Simulation summary

A 2D form of NbS₃TeW was studied in WC (remark: doubtful: it includes the strain energy of another functional's geometry), where its mixing enthalpy ΔH_mix with respect to NbWS₄ and NbWTe₄ in the same 2D structure equals 13.64 meV/atom.